According to r2SCAN+D4, a sheet of Ga6Te4SeS (remark: doubtful) has an ionization energy of 5.57 eV. At the hybrid DFT (HSE06) level, hexagonal Ta2Fe3Ga (space group #194) shows a net magnetization of 0.97 Bohr magnetons per atom. At the hybrid DFT (HSE06) level, a thin (110)-oriented layer of YScAuAg (~10 Å thick) shows a DOS within ~0.2 eV of EF of 0.716 states/eV per atom. At the WC level, a niobium dopant on a tungsten site (Nb_W) in cubic tungsten dinitride (space group #227) (1 out of 8) (remark: doubtful) shows a cell spin magnetic moment of 0.001 μB and a maximum site-projected spin moment of 0.000 μB. At the DFT (PBEsol) level, the neutral tantalum vacancy (V_Ta) in tetragonal TaNbRu4Co2 (space group #123) (32-site supercell, all Δμ = 0 relative to the elemental phases) shows a defect formation energy of 4.77 eV. According to optB86b-vdW, a zinc dopant on a copper site (Zn_Cu) in tetragonal CuHg2GaTe4 (space group #82) (1 out of 5) has a computed highest occupied to lowest unoccupied eigenvalue gap of 0.000 eV. At the DFT (PBEsol) level, a thin (100)-oriented layer of Au3CuIn (≈8-Å-thick layer, indices in the ordered crystal's lattice basis) shows a computed VBM–CBM gap of 0.00 eV. According to DFT (LDA), a neutral H interstitial in WMo3S6Se2 (space group Imm2) (24-atom cell, from the pure elements) (remark: doubtful: it includes the strain energy of another functional's geometry) has a defect formation energy of 0.84 eV. At the WC level, the (010) orthorhombic dibarium silicide surface (space group #62) (7.9 Å thick film) (remark: doubtful: the gap is so narrow that the bands may be crossed or inverted) shows a computed VBM–CBM gap of 0.09 eV. According to DFT (PBEsol), the (110) cubic Y2PdGa surface (space group #225) (12.4 Å thick film) has an E_surf of 1.11 J m⁻². At the HISS+SOC level, the neutral selenium vacancy (V_Se) (site 1 of 2) in orthorhombic Tl2Cu2SnSe4 (space group #42) (36-atom simulation cell) shows a computed largest spacing between adjacent energy levels near the Fermi level of 1.002 eV and a computed highest occupied to lowest unoccupied eigenvalue gap of 1.002 eV. According to DFT (r2SCAN), orthorhombic Ta4Ir4Al7Pb (space group #42) (near configuration) (remark: doubtful) has a pairwise interaction energy ΔE_int (positive = repulsive) of -0.236 eV. According to rVV10, monoclinic Cu2CdSiS2Te2 (space group #5) has a computed largest spacing between adjacent energy levels near the Fermi level of 0.517 eV and a computed highest occupied to lowest unoccupied eigenvalue gap of 0.517 eV. According to MACE-MPA-0 (machine-learned potential), the (11-20) hexagonal VNiGa surface (space group #194) (6.2 Å thick film) has an E_surf of 1.71 J m⁻². At the DFT (PBEsol) level, a cerium dopant on a barium site (Ce_Ba) in rock-salt barium oxide (6.25% Ce doping) shows an a of 5.443 Å, a ⟨d⟩ from the doped site to its 6 NNs of 2.389 Å and a relative change in volume per atom of -2.474 %. At the hybrid DFT (HSE06) level, a scandium dopant on a hafnium site (Sc_Hf) in tetragonal Hf2TaRu (space group #123) (1 out of 16) (remark: doubtful: it includes the strain energy of another functional's geometry) shows a substitution energy of 0.05 eV.